Calculated properties

crystal, symmetry, functional, remark, ΔH_mix relative to ScAlCl6 (R-3) and ScAlBr6 (R-3) [meV atom⁻¹]
ScAlBr5Cl, P1, PW91, doubtful: it includes the strain energy of another functional's geometry, 4.855